First-principles data

Within r2SCAN+rVV10, Cl_S in 2H-molybdenum disulfide is found to have a Bader charge on Cl for defect charge state q = +1 of -0.49 e and a Bader charge on Cl for defect charge state q = 0 of -0.54 e.

Interstitial Cl in Ge4Se3S [P-1] (an ordered alloy) was studied in r2SCAN+rVV10, where its Bader charge on Cl for defect charge state q = +1 equals -0.59 e and its Bader charge on Cl for defect charge state q = -1 equals -0.63 e.

Within r²SCAN, Clᵢ in boron nitride [F4̄3m] is found to have a Bader charge on Cl for defect charge state q = +1 of -0.16 e, a Bader charge on Cl for defect charge state q = 0 of -0.23 e and a Bader charge on Cl for defect charge state q = -1 of -0.13 e.

Within r²SCAN, Cl_O in sinoite (disilicon dinitride oxide) is found to have a Bader charge on Cl for defect charge state q = +1 of -0.83 e and a Bader charge on Cl for defect charge state q = -1 of -0.78 e.

Within r2SCAN+rVV10, Clᵢ in GeAsSe [Pnna] is found to have a Bader charge on Cl for defect charge state q = +1 of -0.47 e and a Bader charge on Cl for defect charge state q = -1 of -0.69 e.

Cl_O in hexagonal lanthanum oxide [P3̄m1] (1a site, nearest neighbours 6 La + 6 O, d_avg = 2.94 Å) was studied in r²SCAN, where its Bader charge on Cl for defect charge state q = +1 equals -0.77 e.

Cl on O's site in ferroelectric LiNbO3 [R3c] was studied in r²SCAN, where its Bader charge on Cl for defect charge state q = +1 equals -0.69 e.

Within r²SCAN, interstitial Cl in YAG (Y3Al5O12) [Ia-3d] (remark: this charge state isn't settled) is found to have a Bader charge on Cl for defect charge state q = +3 of 0.03 e and a Bader charge on Cl for defect charge state q = +1 of 0.05 e.